DFT results

Al2Pt9Sn [P4/mmm] by DFT (r2SCAN) → volume 15.2 Å³/atom
Al10CaFe2 [Cmcm] by DFT (r2SCAN) → volume 15.6 Å³/atom